Computed values

## CsK3HgS2 in P3m1
r²SCAN with spin-orbit coupling results
CBM Rashba splitting parameter calculated with r²SCAN: 0.14 eV Å
uniaxial spin fraction at the CB edge (r2SCAN): 68 %
r2SCAN overall share of conduction-band-edge spins along a single axis: 67 %
valley splitting Δ_v of the valence band edge at the r²SCAN level: 0.000 meV

## NaInSnTe4 in I-4
r²SCAN with spin-orbit coupling results
CBM Rashba splitting parameter calculated with r²SCAN: 0.23 eV Å
Rashba spin-orbit coupling strength at the top of the valence band in r2SCAN: 0.44 eV Å
valley splitting Δ_v of the valence band edge at the r²SCAN level: 0.000 meV

## Ag4SbSe4Br in I-4, no. 82
r²SCAN with spin-orbit coupling results
CBM Rashba splitting parameter calculated with r²SCAN: 0.03 eV Å
valley splitting Δ_v of the valence band edge at the r²SCAN level: 0.000 meV